DFT (PBEsol) gives Mg3Gd2Co2 in C2/m a magnetic moment of 1.96 μB per atom. SCAN0 gives LiTbNiSn in F-43m a magnetic moment of 1.50 μB per atom. PBEsol+SOC gives ZnCuMo2O8 in P-1 a magnetic moment of 0.08 μB per atom. vdW-DF-C09 predicts that Cu2MnF6 in C2/m has a magnetic moment of 0.33 μB per atom. r2SCAN meta-GGA gives MoMnRuZn in F-43m a magnetic moment of 0.88 μB per atom. DFT (PBEsol) predicts that Fe5Co2Pd in I-4m2 (biaxial ε_∥ = +1%, (001) plane) has a magnetic moment of 2.10 μB per atom. SOGGA gives Ir2CoPdSi2 in P3m1 a magnetic moment of 0.12 μB per atom. r2SCAN meta-GGA predicts that Mn3FeNi2 in P4/mmm has a magnetic moment of 2.50 μB per atom. r2SCAN meta-GGA gives Sr2NiO4 in I4/mmm (antiferromagnetic order between adjacent (110) planes) a magnetic moment of 0.00 μB per atom. HSE06 hybrid DFT gives NbMo4Co in F-43m (remark: not the ground state) a magnetic moment of 0.54 μB per atom. DFT (PBEsol) predicts that LaCrSe3 in R-3 has a magnetic moment of 0.00 μB per atom. v2-sregTM gives Sc2MnCuSn4 in Amm2 a magnetic moment of 0.29 μB per atom. r2SCAN meta-GGA gives Ti4CoPd in P4/mmm a magnetic moment of 0.10 μB per atom. DFT-LDA predicts that tetragonal bismuth iron oxide has a magnetic moment of 0.00 μB per atom. In the lab, BiFeO3 (perovskite) shows a saturation moment per atom of 0.01 μB (in a saturating field, 5 K, weak ferromagnetism of canted antiferromagnet, epitaxial film, SQUID magnetometry). r2SCAN meta-GGA predicts that CeBiTe in P4/nmm (biaxial ε_∥ = -1.5%, (100) plane) (remark: doubtful: the cells may be in different spin or electronic states, so their differences needn't come from the stated change) has a magnetic moment of 0.27 μB per atom. BEEF-vdW predicts that PdPt4Ni3 in I4/mmm has a magnetic moment of 0.52 μB per atom. r2SCAN meta-GGA predicts that K2AgMnBr6 in C2/m (antiferromagnetic order between adjacent (010) planes) has a magnetic moment of 0.00 μB per atom. MS-B86bl predicts that Ni5Co2Sn in I4/mmm has a magnetic moment of 0.69 μB per atom. DFT-LDA gives CaMn2O3 in Cmmm (on the lattice of CaCu2O3) a magnetic moment of 1.16 μB per atom. r2SCAN meta-GGA predicts that CaLa2MnO6 in R-3 has a magnetic moment of 0.30 μB per atom. DFT (PBEsol) gives ReNi7 in Fm-3m (remark: doubtful) a magnetic moment of 0.24 μB per atom. PBEsol+SOC gives U3O8 (uranous-uranic oxide) in P-62m (starting from the P-62m structure) (remark: doubtful) a magnetic moment of 0.11 μB per atom. HSE06 hybrid DFT predicts that Mn2Fe5Co in P4mm has a magnetic moment of 2.63 μB per atom. MS0 predicts that Nb3VPt4Si4 in Pm has a magnetic moment of 0.15 μB per atom.